DFT results

According to r2SCAN, the (21-30) surface plane of Ho6NiBi2 [P-62m] has a γ_surf of 0.98 J/m2.

According to r2SCAN, the (112) surface plane of Pd15AgSn4 [P4/mmm] has a γ_surf of 1.43 J/m2.

According to r2SCAN, the (01-12) surface of corundum-type Ti2O3 [R-3c] has a γ_surf of 1.26 J/m2.

At the r2SCAN level, the (01-12) surface plane of Ta2Be17 [R-3m] shows a γ_surf of 2.80 J/m2.

According to r2SCAN+rVV10, the (201) surface of LuB4 [P4/mbm] has a γ_surf of 2.33 J/m2.

According to r2SCAN, the (111) surface plane of MnAl3 [I4/mmm] has a γ_surf of 1.12 J/m2.

At the r2SCAN level, the (11-23) surface plane of LiPbI3 [R-3] shows a γ_surf of 0.09 J/m2.

According to r2SCAN, the (110) surface plane of CdGa2SiN4 [I-42m] has a γ_surf of 1.92 J/m2.

According to r2SCAN, the (01-15) surface plane of Y2NiIr3 [R-3m] (spin-restricted) has a γ_surf of 2.00 J/m2.

According to r2SCAN+rVV10, the (001) surface of LaScAu [P4/nmm] has a γ_surf of 1.06 J/m2.

According to r2SCAN+rVV10, the (110) surface plane of Bi24ZrSb7S48 [P1] has a γ_surf of 0.39 J/m2.

According to r2SCAN, the (310) surface plane of Ti3Pd7 [C2/m] has a γ_surf of 1.88 J/m2.

At the r2SCAN+rVV10 level, the (12-32) surface plane of La2MgAl3 [R-3m] shows a γ_surf of 1.27 J/m2.

At the r2SCAN level, the (100) surface plane of Mg3Al4Ir(HPO4)4(PO4)4·8H2O [P1] shows a γ_surf of 0.58 J/m2.

At the r2SCAN level, the (11-20) surface plane of CoZnSb2 [P-3m1] (spin-restricted) shows a γ_surf of 0.85 J/m2.

At the r2SCAN+rVV10 level, the (100) surface plane of Sc4ZrO [C2/c] shows a γ_surf of 1.57 J/m2.

According to r2SCAN, the (100) surface plane of Tl24SrHg7Br40 [I-4m2] (remark: perhaps lowered by a distortion) has a γ_surf of 0.13 J/m2.

According to r2SCAN, the (011) surface plane of Ta2NbPt3 [Pmma] has a γ_surf of 2.45 J/m2.

According to r2SCAN, the (310) surface plane of Mo4FeB3 [I4/mcm] has a γ_surf of 3.35 J/m2.

At the r2SCAN level, the (211) surface plane of Zr3Ru4In [Im-3m] shows a γ_surf of 2.41 J/m2.

At the r2SCAN level, the (110) surface of In3AsS2 [Immm] shows a γ_surf of 0.25 J/m2.

According to r2SCAN, the (01-2) surface of Ti7GeO16 [P1] has a γ_surf of 1.05 J/m2.

At the r2SCAN level, the (112) surface of MnPt [P4/mmm] shows a γ_surf of 2.07 J/m2.

At the r2SCAN level, the (101) surface plane of Li2SrGeS4 [I-42m] shows a γ_surf of 0.60 J/m2.

At the r2SCAN level, the (114) surface plane of ZnSiBi2 [I-42d] shows a γ_surf of 0.48 J/m2.

At the r2SCAN level, the (013) surface plane of BaAu2P4 [Fddd] shows a γ_surf of 0.57 J/m2.

According to r2SCAN+rVV10, the (211) surface of ErAgSn2 [P4/mmm] has a γ_surf of 0.99 J/m2.

According to r2SCAN, the (041) surface plane of CaMg3Cu [Cmmm] has a γ_surf of 0.84 J/m2.

According to r2SCAN, the (10-10) surface plane of Ca2IrO4 [P-62m] has a γ_surf of 1.03 J/m2.

According to r2SCAN, the (11-20) surface plane of Y3Pd2Au3 [P-62m] has a γ_surf of 1.23 J/m2.

According to r2SCAN, the (100) surface plane of SrPtSi [P2_13] has a γ_surf of 1.26 J/m2.

At the r2SCAN level, the (010) surface plane of NaPbBi2 [Cmm2] (remark: perhaps lowered by a distortion) shows a γ_surf of 0.31 J/m2.